Computed values

HgPo (Fm-3m)
functional: the RPA on a second structure type (on r2SCAN's orbitals)
ΔE$_{RPA}$ (zinc blende − this structure): -13 meV/atom

AsTe (Fm-3m)
functional: the RPA on a second structure type (on r2SCAN's orbitals)
ΔE$_{RPA}$ (zinc blende − this structure): 434 meV/atom
absolute value of the energy difference with respect to the sphalerite-type structure in the random-phase approximation: 434 meV/atom

BaPo (Fm-3m)
functional: the RPA on a second structure type (on r2SCAN's orbitals)
ΔE$_{RPA}$ (zinc blende − this structure): 383 meV/atom
absolute value of the energy difference with respect to the sphalerite-type structure in the random-phase approximation: 383 meV/atom